{"formula": "CaCu2SeS", "sg": "C2/m, #12", "xc": "r2SCAN-L", "remark": "doubtful: it includes the strain energy of another functional's geometry", "mixing energy relative to CaCu2S2 and CaCu2Se2 in the P-3m1 structure [meV per atom]": 3.902}